Formula  Space group  System  lab value  Functional  Remark  Result
HfGe2  Cmcm  (010) surface, 22.1 Å film  -  PBEsol  -  density of states within about 0.2 eV of the Fermi level 0.293 states/eV per atom
GeSi2N4  #122  neutral V(N), 28-atom cell, from the pure elements  -  PBEsol  doubtful: it includes the strain energy of another functional's geometry  formation energy 4.28 eV
Y2Se3  -  sheet  -  HSE06@PBE  -  ionization energy 7.25 eV
ordered In0.5Ga0.5As  #156  (11-20)-oriented surface, 8.3 Å film  -  r2SCAN  -  ionization energy 5.38 eV
ordered Hf0.5Ti0.5N  #123  O(N) (next to 2 Hf and 4 Ti), 1 in 16  -  PBEsol  -  lattice constant a 3.101 Å; lattice constant c 4.363 Å; mean distance from the doped site to its 6 nearest neighbours 2.314 Å; change in volume per atom 0.378 %
KNbO3  #99  -  -  HSEsol  -  theoretical widest gap near the Fermi level 2.843 eV; theoretical gap between filled and empty levels 2.843 eV
Nb2CS2  -  Ta(Nb) in a sheet, 1 in 14  -  PBE  -  work function 5.49 eV
Pd  -  (111)-oriented surface, 11.2 Å film  Pd (fcc, Fm-3m): mean surface energy 2.1 J/m²  LDA  doubtful: it includes the strain energy of another functional's geometry  surface energy 1.89 J/m2